DFT results

Task: estimate the r²SCAN result for FeY2C2 in C2/m (remark: metallic, and in good metals electrons carry most of the heat).
Answer: bulk over shear modulus 1.78, longitudinal sound speed 5.73 km/s, transverse sound speed 3.25 km/s, mean sound speed 3.61 km/s, Debye temperature 427 K and minimum lattice thermal conductivity 1.1 W/(m K)

Q: What does r²SCAN give for CaGa2O4 in P21/c?
A: The bulk over shear modulus is 2.06, the longitudinal sound speed is 5.63 km/s, the transverse sound speed is 3.06 km/s, the mean sound speed is 3.41 km/s, the Debye temperature is 429 K and the minimum lattice thermal conductivity is 1.2 W/(m K).

Q: What does r²SCAN give for half-Heusler SnCoV in F-43m?
A: The bulk over shear modulus is 2.57, the longitudinal sound speed is 5.59 km/s, the transverse sound speed is 2.83 km/s, the mean sound speed is 3.17 km/s, the Debye temperature is 375 K and the minimum lattice thermal conductivity is 0.99 W/(m K).

Q: What does r²SCAN+U give for MoCrYO6 in P-31c?
A: The bulk over shear modulus is 2.28, the longitudinal sound speed is 7.14 km/s, the transverse sound speed is 3.76 km/s, the mean sound speed is 4.20 km/s, the Debye temperature is 545 K and the minimum lattice thermal conductivity is 1.5 W/(m K).

Q: What does r²SCAN give for CsBe2(BO3)F2 (CBBF) in R32?
A: The bulk over shear modulus is 1.58, the longitudinal sound speed is 5.69 km/s, the transverse sound speed is 3.33 km/s, the mean sound speed is 3.70 km/s, the Debye temperature is 461 K and the minimum lattice thermal conductivity is 1.2 W/(m K).

Task: estimate the r²SCAN result for Ca3TiTa3N8 in R-3m (remark: metallic, and in good metals electrons carry most of the heat).
Answer: bulk over shear modulus 1.36, longitudinal sound speed 7.17 km/s, transverse sound speed 4.37 km/s, mean sound speed 4.82 km/s, Debye temperature 619 K and minimum lattice thermal conductivity 1.6 W/(m K)

Task: estimate the r²SCAN result for CoY2Ge2 in C2/m (remark: metallic, and in good metals electrons carry most of the heat).
Answer: bulk over shear modulus 1.48, longitudinal sound speed 5.24 km/s, transverse sound speed 3.13 km/s, mean sound speed 3.46 km/s, Debye temperature 381 K and minimum lattice thermal conductivity 0.87 W/(m K)

Q: What does r²SCAN+rVV10 give for C12H10Br2N2Zn in P-1?
A: The bulk over shear modulus is 2.92, the longitudinal sound speed is 2.98 km/s, the transverse sound speed is 1.45 km/s, the mean sound speed is 1.63 km/s, the Debye temperature is 213 K and the minimum lattice thermal conductivity is 0.64 W/(m K).

Q: What does r²SCAN give for Cr3B2 in P4/mbm (remark: metallic, and in good metals electrons carry most of the heat)?
A: The bulk over shear modulus is 1.16, the longitudinal sound speed is 9.03 km/s, the transverse sound speed is 5.72 km/s, the mean sound speed is 6.29 km/s, the Debye temperature is 904 K and the minimum lattice thermal conductivity is 2.7 W/(m K).

Task: estimate the r²SCAN result for LaCo6Sn6 in P6/mmm (remark: metallic, and in good metals electrons carry most of the heat).
Answer: bulk over shear modulus 1.75, longitudinal sound speed 4.64 km/s, transverse sound speed 2.64 km/s, mean sound speed 2.94 km/s, Debye temperature 338 K and minimum lattice thermal conductivity 0.82 W/(m K)

Task: estimate the r²SCAN result for Ga3Zn2Mg in Cmmm (remark: metallic, and in good metals electrons carry most of the heat).
Answer: bulk over shear modulus 3.89, longitudinal sound speed 3.84 km/s, transverse sound speed 1.68 km/s, mean sound speed 1.90 km/s, Debye temperature 222 K and minimum lattice thermal conductivity 0.62 W/(m K)

Q: What does r²SCAN+rVV10 give for C6H6AgClN4O4 in P-1?
A: The bulk over shear modulus is 2.32, the longitudinal sound speed is 4.00 km/s, the transverse sound speed is 2.09 km/s, the mean sound speed is 2.34 km/s, the Debye temperature is 316 K and the minimum lattice thermal conductivity is 0.94 W/(m K).